DFT results

Task: estimate the PBE0@PBE result for CdCl2-type CdBr2.
Answer: calculated band gap 4.58 eV
In experiments on it, the band gap is 4.5 eV.